First-principles data

crystal; case; functional; remark; charge state of lowest formation energy with EF at the VBM of In2O3 in the bixbyite structure [e]; energetically favoured charge state with the Fermi level at the CB edge of bixbyite-phase In2O3 [e]
complex of one oxygen vacancy and 2 additional hydrogen atoms near the boundary between an amorphous Al2O3 film and bixbyite-phase In2O3(001); 1.9 Å into the amorphous Al2O3 from interface 1; TASK; "one site in one model; shallow levels aren't counted; the passivant doesn't stay bonded at the defect; includes a wider rearrangement of the stack"; 4; 2